Computed values

Na8SbSe7 [P-6m2], dopants close together by HISS -> computed energy of the lowest unoccupied state relative to the highest occupied state 0.693 eV, total spin moment ms of the cell 2 Bohr magnetons, largest local spin magnetic moment μ_spin 0.392 Bohr magnetons